DFT results

crystal & symmetry & functional & total-energy difference E(nonpolar reference) − E(polar) [meV/atom] \\
\hline
SrAg$_2$SnSeS$_3$ & P1 & r2SCAN+rVV10 & 219 \\
SrO3 & Aea2 & r²SCAN & 766 \\
Cd$_2$TeSe & P3m1 & r2SCAN+rVV10 & 129 \\
Ca$_3$P$_4$ & Fdd2 & r²SCAN & 211 \\